crystal, symmetry, system, method, result
Ca₂Au, Pnma, -, DFT-r2SCAN, nearest-neighbour Ca–Au distance 3.03 Å
LaMg₂Cu₉, P6₃/mmc, -, DFT-r2SCAN, unscreened Drude plasma energy 3.81 eV; unscreened plasma energy (minimum over polarisation directions) 3.29 eV; lowest plasmon energy ħω_pl 9.79 eV; Q_LSP (−ε′/ε″) at 633 nm 1.2; percentage of solar radiation absorbed by an opaque slab 26 %; daylight transmission at 10 nm thickness 36 %
ScRuRhSb, F4̄3m, 121Sb Mössbauer spectrum, DFT-r2SCAN, "δ_IS (Sb, rel. to InSb) 3.39 mm/s; antimony nuclear quadrupole coupling e²Qq 0.00 mm/s"
Mg₃Bi, P6₃/mmc, -, DFT-r2SCAN, ε_2^inter(0.5 eV) 66; ε_2^inter(0.75 eV) 61; ε_2^inter(1 eV) 57; ε_2^inter(1.25 eV) 53; ε_2^inter(1.5 eV) 29; ε_2^inter(2 eV) 18
Cu₂HgSiSe₃S, Cm, -, r²SCAN shifted to the HSE06 gap, "refractive index (589 nm, nearly ⊥ bc plane) 3.13; refractive index n for 589 nm light polarised at 10° to the c axis 3.19; refractive index n_b at 589 nm 3.32"
Ag₂MnF₆, C2/m, -, DFT-HSE06, theoretical E_g^dir 2.93 eV
Nb₂InC, R3̄m, -, DFT-r2SCAN, free-carrier plasma frequency 4.48 eV; √⟨v_F²⟩ 5.22 ×10⁵ m/s; bulk resistivity × electron mean free path 13.7 ×10⁻¹⁶ Ω m²; minimum plasma frequency 4.42 eV; maximum plasma frequency 4.60 eV; product of resistivity and electron mean free path along the most favourable axis 13.0 ×10⁻¹⁶ Ω m²
V₂Ni₉Rh, P4/mmm, -, DFT-r2SCAN, vanadium 3d density of states at the Fermi energy per eV per vanadium atom 0.74; nickel 3d density of states at the Fermi energy per eV per nickel atom 0.44; rhodium 4d density of states at the Fermi energy per eV per rhodium atom 1.70